α-cristobalite SiO2(101) with 4.9 single silanols per nm², band of the O-H stretch of OH bonded to Hf and Si (one mode per cell) at the reacting site after the step O-HfCl2(OH)* + H2O → O-HfCl(OH)2* + HCl (earlier: HfCl4 binds at O-H and loses Cl as HCl, then H2O replaces the grafted group's Cl with OH, releasing HCl), 1.6 nm² cell; rev-vdW-DF2 (remark: such values missed their lab check in r2SCAN+rVV10; the product may have lower forms); harmonic wavenumber: 3595 cm-1
Ru(0001) covered by a quarter monolayer of hcp-hollow O in a (2×2) structure, band of the antisymmetric deformation of CH3 bonded to Pt (4 modes per cell) at the reacting site after the step Pt(MeCp)Me3 → Pt(MeCp)Me2* + Me*, 1.0 nm² cell; r2SCAN+rVV10 (remark: such values missed their lab check in r2SCAN+rVV10; the product may have lower forms); harmonic wavenumber (intensity-weighted mean): 1444 cm-1; harmonic wavenumber with D in place of H: 1046 cm-1